Computed values

When tetragonal TiNbGe in P4/nmm, No. 129 is calculated with LDA (VWN), the density of states within about 0.2 eV of the Fermi level is 0.651 states/eV per atom.

When Ag4Zn2Si2Se3S5 in P1 is calculated with DFT-PBEsol, the volume is 21 Å³/atom.

We ran DFT-HSE06 on RbKAg2Se2 in P4mm and found that its mean electron mass is 0.20 m_e.

When PbCd3S4 in Cm is calculated with DFT (LDA), the hole mass (harmonic mean over directions) is 0.697 m_e.

When tetragonal ZrSc5Ru2Pt4 in I4/mmm, No. 139 is calculated with DFT-r2SCAN, the volume is 17 Å³/atom.

We ran DFT-r2SCAN on monoclinic YSeF in C2/m, No. 12 and found that its mean electronic relative permittivity is 5.007 and its long-wavelength refractive index (mean over directions) is 2.237.

We ran DFT-r2SCAN on tetragonal Ta8NiSi3 in P422, No. 89 and found that its density is 13.85 g/cm³, its mean distance to the nearest neighbour is 2.571 Å, its lattice constant a is 6.186 Å, its lattice constant c is 4.983 Å and its mean distance from the Ni site to its 10 nearest neighbours is 2.587 Å.

We ran DFT-r2SCAN on monoclinic InAl3P2Sb2 in Cm, No. 8 (+1% (001) biaxial strain) and found that its volume is 26 Å³/atom.